Calculated properties

| Compound | Symmetry | Theory | Enthalpy of formation [eV/atom] |
|---|---|---|---|
| Y₃Si₂ | P4/mbm | GGA-PBEsol | -0.8 |
| ordered MgSb₁.₅As₀.₅ | C2 | GGA-PBEsol | -0.2 |
| PVO₄ | I4₁/amd | GGA-PBEsol | -2.2 |
| NaBe₄As₃ | P4/mmm | PET-MAD-S 1.6 (machine-learned potential) | -0.3 |